Computed values

Formula  Symmetry  System  lab value  Theory  Result
Ba3 C3 Co1 N3  P6₃/m  -  -  HSE06 hybrid DFT  computed min. direct gap 1.75 eV
Nb₅Se₄ (niobium selenide)  I4/m  -  -  r2SCAN meta-GGA  mass density 7.60 g/cm3; energy relative to competing phases 12 meV/atom; cohesive energy (E_coh) 5.50 eV atom⁻¹; electronic density of states at the Fermi level N(E_F) 0.53 per eV per atom
RhH₃ (rhodium hydride)  Immm  NM calculation  -  r2SCAN meta-GGA  ΔE_f 0.02 eV atom⁻¹
CoRe₂O₈ (cobalt rhenium oxide)  C2/m  -  -  r²SCAN+rVV10  average volume per atom 14.2 Å^3/atom
Li₂Ni₃F₁₂ (lithium nickel fluoride)  Cmm2  -  -  r2SCAN meta-GGA  maximum local moment m_max 1.60 Bohr magnetons; magnetic polarization J 0.00 T; ferromagnetic stabilization energy relative to the lowest competing magnetic order -6 meV per magnetic atom
Cs₂Zn₃SnSb₄ (cesium zinc tin antimonide)  P6̄m2  -  -  r2SCAN meta-GGA  magnetic moment 0.00 μB/atom
Co2 O4 Si1  Pmn2₁  -  Co2 O4 Si1 (orthorhombic, Pnma): density 4.63 g/cm³ (298 K)  r²SCAN+U  mass density 3.89 g/cm3; energy relative to competing phases 17 meV/atom
TiTaO₄ (titanium tantalum oxide)  C2/m  -  -  r²SCAN+rVV10  average volume per atom 11.2 Å^3/atom
B3 C1 Nb3  Cmcm  -  -  r2SCAN meta-GGA  ΔE_f -0.78 eV atom⁻¹
Se1 Te2 Th1  P2₁/m  -  -  HSEsol  magnetic moment 0.00 μB/atom
U-Fe-Os compound U₂FeOs  P2₁3  -  -  r2SCAN meta-GGA  average volume per atom 17.3 Å^3/atom
gaspéite (NiCO₃)  -  transition: Néel  Néel temperature 25 K  r²SCAN+U fit to orders, Monte Carlo  T_N (fit to magnetic configurations) 17 K
2H-BaNiO₃  -  -  -  DFT (PBE)  mass density 5.95 g/cm3; energy relative to competing phases -102 meV/atom; cohesive energy (E_coh) 4.89 eV atom⁻¹
Br1 Li7 N2  R3̄m  -  -  HSE06 hybrid DFT  computed min. direct gap 2.55 eV
KCrTe (potassium chromium telluride)  P4/nmm  -  -  r2SCAN meta-GGA  mass density 4.10 g/cm3; energy relative to competing phases 133 meV/atom; cohesive energy (E_coh) 2.84 eV atom⁻¹
RbAlH₄ (rubidium aluminum hydride)  I4₁/amd  -  -  r²SCAN+rVV10  mass density 1.99 g/cm3; energy relative to competing phases -11 meV/atom; cohesive energy (E_coh) 2.60 eV atom⁻¹